Calculated properties

| compound | system | functional | remark | result |
|---|---|---|---|---|
| clean InP(110) | S atom (bonded to 2 H, and to In of the surface) of intact adsorbed H2S, at a coverage of 0.68/nm² | PBEsol ΔSCF on r2SCAN+rVV10 geometries | its lab check passed, but had no case like this | S 2p3/2 BE (vs. E_vac of the adsorbate-free surface, one-point calibration to experiment) 168.29 eV |
| bare, unpassivated (001) surface of the C54 polymorph of TiSi2 | S atom (bonded to 2 Si and Ti of the surface) of reacted SF4 (split into S (on Si and Ti), 3 × F (on Ti) and F (on Si and Ti)), at a coverage of 0.64/nm² | RPBE ΔSCF on r2SCAN+rVV10 geometries | its lab check passed, but had no case like this; the thin slab distorts; the surface is metastable, as it has a lower form; other products may be lower | S 2p3/2 binding energy (referenced to the Fermi level, calibrated to one measured line) 162.15 eV |
| bare Si(111), with adatoms and rest atoms (2×2) | S atom (bonded to H and C, and to Si of the surface) of intact adsorbed EtSH, coverage 0.65 per nm² | PBEsol ΔSCF on r2SCAN+rVV10 geometries | its lab check passed, but had no case like this; the real surface's full reconstruction is left out; at best metastable, as a reacted form is lower; less sure, as electrons probably drifted into a level that the hole pulls down | S 2p3/2 BE (vs. E_vac of the adsorbate-free surface, one-point calibration to experiment) 169.36 eV |
| bare 4H-SiC(11-20) | S atom (in C2H5S; bonded to C, and to Si of the surface) of reacted EtSH (split into C2H5S (on Si) and H (on C)), coverage 0.93 per nm² | r2SCAN ΔSCF on r2SCAN+rVV10 geometries | its lab check passed, but had no case like this; other products may be lower | S 2p3/2 BE (vs. E_vac of the adsorbate-free surface, one-point calibration to experiment) 167.00 eV |
| clean Ta(110) | S atom (bonded to H and C, and to 2 Ta of the surface) of intact adsorbed EtSH, at a coverage of 0.81/nm² | RPBE ΔSCF on r2SCAN+rVV10 geometries | its lab check passed, but had no case like this; at best metastable, as a reacted form is lower | S 2p3/2 binding energy (referenced to the Fermi level, calibrated to one measured line) 163.78 eV |
| clean Ge(100)-p(2×2) with buckled dimers | S atom (bonded to H and C, and to Ge of the surface) of intact adsorbed MeSH, at a coverage of 0.78/nm² | PBEsol ΔSCF on r2SCAN+rVV10 geometries | its lab check passed, but had no case like this; less sure, as electrons probably drifted into a level that the hole pulls down | S 2p3/2 BE (vs. E_vac of the adsorbate-free surface, one-point calibration to experiment) 168.92 eV |